First-principles data

Al2Ga4P3As3 (space group Cm) was studied in DFT-PBE, where its crystallographic density Dx equals 4.054 g/cm³, its mean nearest-neighbour distance equals 2.413 Å, its a-axis length equals 6.864 Å, its unit cell dimension b equals 11.89 Å, its c equals 6.530 Å and its lattice parameter β (conventional cell) equals 90.00 deg. AlGaIn2N8Sc4 (space group Fmm2) was studied in DFT-r2SCAN, where its crystallographic density Dx equals 5.731 g/cm³, its mean nearest-neighbour distance equals 2.184 Å, its a-axis length equals 6.326 Å, its unit cell dimension b equals 9.041 Å, its c equals 12.53 Å and its average nearest-neighbor distance around Al (CN = 6) equals 2.151 Å. Within r²SCAN+D3(BJ), Be2BrCl3 (space group Cm) is found to have a crystallographic density Dx of 2.458 g/cm³, a mean nearest-neighbour distance of 2.053 Å, an a-axis length of 11.20 Å, a unit cell dimension b of 5.277 Å, a c of 5.255 Å and a lattice parameter β (conventional cell) of 117.3 deg. HfTiNb2Ge8 (space group C222) was studied in DFT-PBE, where its crystallographic density Dx equals 8.209 g/cm³, its mean nearest-neighbour distance equals 2.664 Å, its a-axis length equals 8.777 Å, its unit cell dimension b equals 8.963 Å, its c equals 5.108 Å and its average nearest-neighbor distance around Ti (CN = 10) equals 2.813 Å.